First-principles data

Task: estimate the BEEF-vdW result for CuZn2P2O8 (P-1).
Answer: hole effective mass (harmonic mean over directions) 2.700 m_0 and largest local magnetic moment (spin contribution) 0.617 Bohr magnetons